Computed values

| crystal | space group | theory | average distance from the Ru site to its first coordination shell [Å] |
|---|---|---|---|
| monoclinic Ru₃Si₄ | No. 12 | r²SCAN | 2.610 |
| monoclinic CP₂Ru₂Sr₂ | No. 12 | r²SCAN | 1.873 |
| Ru5NiSi6 | C2/m | GGA-PBEsol | 2.660 |